First-principles data

## Zn_Ru substitutional defect in amorphous Ru46W28N26, site average
RPBE on r2SCAN geometries results
remark: not checked against measurements; a learned potential made the glass; only 1 site gave a value; sites were chosen for an easy hop of the host's atom
migration energy for exchange with a neighbouring Ru vacancy: 0.16 eV
excess activation energy of vacancy-mediated hopping over Ru's own (hop barrier difference less vacancy binding): -0.58 eV